Simulation summary

EtOH adsorbed on bare TiC(100) (associative (non-dissociative) adsorption at 0.82 nm⁻²) was studied in r2SCAN+rVV10, where its adsorbate net charge from Bader analysis equals -0.01 e and its adsorbate-induced work-function shift, Δφ equals -0.63 eV.
the elementary step *Al(CH₃)₃Cl + *Rh(CO)₂ → *Al(CH₃)₂Cl + *Rh(CH₃)(CO)₂ on the Rh(100) surface was studied in RPBE//rev-vdW-DF2 (remark: this method puts whole depositions too far uphill), where its ΔE of reaction with adsorbates at infinite separation equals -0.57 eV.